Computed values

* TaNb$_{6}$ [I4/mmm], neutral tantalum vacancy, 35-atom cell, Ta-rich: PET-OMat-S (machine-learned potential) formation enthalpy 2.66 eV
* As$_{10}$Te$_{3}$ [R$\bar{3}$m], neutral arsenic antisite on the tellurium site (3-fold site), 52-atom cell, As-rich: rVV10 formation enthalpy -0.06 eV
* YAu8Al4 [P-1], neutral Al vacancy, 26-atom cell, from the pure elements: hybrid DFT (HSE06) (remark: doubtful: it includes the strain energy of another functional's geometry) formation enthalpy 1.42 eV
* Cs2CuAuCl2Br4 [I4/mmm], neutral Br vacancy, 30-atom cell, from the pure elements: DFT (r2SCAN) formation enthalpy 1.27 eV
* CsKIn$_{2}$I$_{4}$ [P2/m], neutral cesium vacancy, 32-atom cell, from the pure elements: hybrid DFT (HSE06) formation enthalpy 3.20 eV
* Hf$_{6}$ZrC$_{3}$N$_{4}$ [C2/m], neutral carbon vacancy (site 2 of 2), 42-atom cell, from the pure elements: hybrid DFT (HSE06) (remark: doubtful: it includes the strain energy of another functional's geometry) formation enthalpy 1.59 eV
* Pt$_{7}$Ge [Fm$\bar{3}$m], neutral platinum vacancy (next to 2 Ge and 10 Pt), 32-atom cell, Ge-rich: MS1 (remark: doubtful: it includes the strain energy of another functional's geometry) formation enthalpy 0.58 eV
* MgCdSn$_{4}$O$_{6}$ [Cm], neutral oxygen vacancy (next to 1 Mg and 3 Sn), 36-atom cell, from the pure elements: HSE06+D3(BJ) (remark: doubtful: it includes the strain energy of another functional's geometry) formation enthalpy 4.49 eV
* In$_{3}$GaS$_{3}$Se$_{3}$ [R3], neutral gallium vacancy, 40-atom cell, from the pure elements: DFT (r2SCAN) formation enthalpy 4.03 eV
* BiSO [I4/mmm], neutral O vacancy, 30-atom cell, from the pure elements: MACE-MPA-0 (machine-learned potential) formation enthalpy 3.20 eV
* RhPtGe [F$\bar{4}$3m], neutral platinum vacancy, 24-atom cell, from the pure elements: r²SCAN-L (remark: doubtful: it includes the strain energy of another functional's geometry) formation enthalpy 1.32 eV
* TiWRh$_{3}$Co$_{3}$ [P$\bar{4}$m2], neutral rhodium antisite on the titanium site, 32-atom cell, from the pure elements: hybrid DFT (HSE06) (remark: doubtful: it includes the strain energy of another functional's geometry) formation enthalpy 4.13 eV
* SrI4 [P-1], neutral I vacancy (next to 1 I and 3 Sr), 30-atom cell, I-rich: SevenNet-l3i5 (machine-learned potential) formation enthalpy 1.03 eV
* CaNi$_{4}$Al$_{8}$ [C2/m], neutral aluminum vacancy (14-fold site), 26-atom cell, from the pure elements: r²SCAN+rVV10 formation enthalpy 2.03 eV
* Mg4Ni5Sn6 [Cm], neutral Mg vacancy (site 4 of 4), 45-atom cell, from the pure elements: DFT (PBEsol) formation enthalpy 2.15 eV
* VW2Si6 [C222], neutral C interstitial, 36-atom cell, from the pure elements: PET-OMat-S (machine-learned potential) formation enthalpy 3.95 eV